{"formula": "beta-gallium selenide", "sg": "P63/mmc", "case": "Nb substituting for Ga, 1 out of 16", "xc": "DFT (LDA)", "remark": "doubtful: the moment doesn't fit the electron count, so bands are partly filled on this k-mesh", "total spin moment per cell [μB]": 1.894, "largest local magnetic moment (spin contribution) [μB]": 1.089}
{"formula": "Sr2CoTeO6", "sg": "P21/c", "case": "Sb substituting for Co, 1 in 4", "xc": "DFT (r2SCAN)", "total spin moment per cell [μB]": 8, "largest local magnetic moment (spin contribution) [μB]": 2.494}
{"formula": "MnBi2S4", "sg": "P-1", "case": "Al substituting for Mn (site 2 of 2), 1 out of 4", "xc": "Hartree-Fock", "remark": "not the ground state", "total spin moment per cell [μB]": 14, "largest local magnetic moment (spin contribution) [μB]": 4.720}
{"formula": "Ba2BiTaO6", "sg": "R-3", "case": "neutral Ta-on-Ba antisite, simulation box of 40 atoms", "xc": "DFT-PBEsol", "total spin moment per cell [μB]": 1, "largest local magnetic moment (spin contribution) [μB]": 0.101}
{"formula": "Mg5Zn3O8", "sg": "F222", "case": "neutral F interstitial, simulation box of 32 atoms", "xc": "DFT-PBEsol", "total spin moment per cell [μB]": 1, "largest local magnetic moment (spin contribution) [μB]": 0.594}
{"formula": "Y6TaNbO14", "sg": "C2/m", "case": "neutral missing O atom (site 4 of 5), simulation box of 44 atoms", "xc": "WC", "total spin moment per cell [μB]": 0.000, "largest local magnetic moment (spin contribution) [μB]": 0.600}
{"formula": "V2CrGaO6", "sg": "R3", "case": "Pb substituting for V (site 1 of 2), 1 in 8", "xc": "mTASK", "total spin moment per cell [μB]": 1, "largest local magnetic moment (spin contribution) [μB]": 3.031}
{"formula": "cadmium telluride (CdTe)", "case": "Nb substituting for Cd, Nb doping level: 12.5%", "xc": "WC", "total spin moment per cell [μB]": 2.926, "largest local magnetic moment (spin contribution) [μB]": 1.631}
{"formula": "LiCa2NSe", "sg": "P4/mmm", "case": "Ge substituting for N, 1 in 8", "xc": "GAM", "total spin moment per cell [μB]": 1, "largest local magnetic moment (spin contribution) [μB]": 0.297}
{"formula": "Ga5Al3P3As5", "sg": "P3m1", "case": "neutral Al-on-P antisite (site 2 of 3), simulation box of 48 atoms", "xc": "DFT (r2SCAN)", "remark": "doubtful: the moment doesn't fit the electron count, so bands are partly filled on this k-mesh", "total spin moment per cell [μB]": 1.75, "largest local magnetic moment (spin contribution) [μB]": 0.255}
{"formula": "cubic perovskite BaMoO3", "sg": "Pm-3m", "case": "Cr substituting for Mo, 1 in 8", "xc": "DFT (LDA)", "remark": "doubtful", "total spin moment per cell [μB]": 3.151}
{"formula": "Sr3LaFe4O12", "sg": "Im-3m", "case": "neutral N interstitial, simulation box of 40 atoms", "xc": "HSEsol", "remark": "doubtful", "total spin moment per cell [μB]": 33}
{"formula": "Pb4Sn2Se5Te", "sg": "P3m1", "case": "In substituting for Pb (site 1 of 4), 1 out of 12", "xc": "DFT-PBEsol", "remark": "doubtful", "total spin moment per cell [μB]": 0.301, "largest local magnetic moment (spin contribution) [μB]": 0.057}
{"formula": "Ti2VO5", "sg": "C2/c", "case": "Pb substituting for Ti, 1 out of 8", "xc": "DFT (r2SCAN)", "total spin moment per cell [μB]": 10, "largest local magnetic moment (spin contribution) [μB]": 1.949}
{"formula": "Li2VGeO5", "sg": "P4/nmm", "case": "Bi substituting for Ge, 1 out of 4", "xc": "PBEsol+U", "total spin moment per cell [μB]": 3.001, "largest local magnetic moment (spin contribution) [μB]": 0.805}
{"formula": "RaCuB2O5", "sg": "C2", "case": "Al substituting for Cu, Al doping level: 12.5%", "xc": "DD-r2SCANH", "total spin moment per cell [μB]": 6, "largest local magnetic moment (spin contribution) [μB]": 0.797}
{"formula": "Zn8SSe7", "sg": "P3m1", "case": "neutral missing Zn atom (site 1 of 8), simulation box of 48 atoms", "xc": "DFT (r2SCAN)", "remark": "doubtful: the moment doesn't fit the electron count, so bands are partly filled on this k-mesh", "total spin moment per cell [μB]": 0.845, "largest local magnetic moment (spin contribution) [μB]": 0.107}
{"formula": "PtBr2I2", "sg": "P-1", "case": "neutral missing Br atom (site 2 of 2), simulation box of 30 atoms", "xc": "DFT (LDA)", "total spin moment per cell [μB]": 1, "largest local magnetic moment (spin contribution) [μB]": 0.340}
{"formula": "AgCu2PS4", "sg": "Pmn21", "case": "Pd substituting for Cu, Pd doping level: 25%", "xc": "PBEsol+SOC", "remark": "doubtful: the moment doesn't fit the electron count, so bands are partly filled on this k-mesh", "total spin moment per cell [μB]": 0.745, "largest local magnetic moment (spin contribution) [μB]": 0.268, "largest single-atom μ_orb (magnitude) [μB]": 0.036}
{"formula": "MgMn2Cl6", "sg": "C2/m", "case": "neutral Cu interstitial, simulation box of 36 atoms", "xc": "optB88-vdW", "remark": "not the ground state", "total spin moment per cell [μB]": 39, "largest local magnetic moment (spin contribution) [μB]": 4.560}
{"formula": "NiTcBr6", "sg": "P-31m", "case": "neutral Br self-interstitial, simulation box of 24 atoms", "xc": "rev-vdW-DF2", "total spin moment per cell [μB]": 2}
{"formula": "MoTlOCl4", "case": "P substituting for O in a sheet, 1 in 4", "xc": "DFT-PBEsol", "total spin moment per cell [μB]": 3, "largest local magnetic moment (spin contribution) [μB]": 0.439}
{"formula": "In2Al2PAs3", "sg": "P-4m2", "case": "Si substituting for P, 1 out of 4", "xc": "r2SCAN+D3(BJ)-ATM", "remark": "doubtful", "total spin moment per cell [μB]": 0.268, "largest local magnetic moment (spin contribution) [μB]": 0.066}
{"formula": "Mn3WO6", "sg": "R-3", "case": "neutral Mn-on-W antisite (site 1 of 2), simulation box of 40 atoms", "xc": "DFT (r2SCAN)", "remark": "not the ground state", "total spin moment per cell [μB]": 61, "largest local magnetic moment (spin contribution) [μB]": 4.240}